1. C₆H₁₂N₂S₄ (P1̄, no. 2): rVV10 bulk elastic modulus 19 GPa
2. C₄H₅N₃O₅ (P1̄, no. 2), at 1 GPa: HSE06+D3(BJ) average electron effective mass 4.17 m₀
3. Y₂MnNi₄As₃ (P4̄m2, no. 115): PBEsol E_form -0.75 eV atom⁻¹
4. CSe₂ (P4₂/mnm, no. 136), at 1 GPa: r2SCAN0 computed Eg^dir 3.709 eV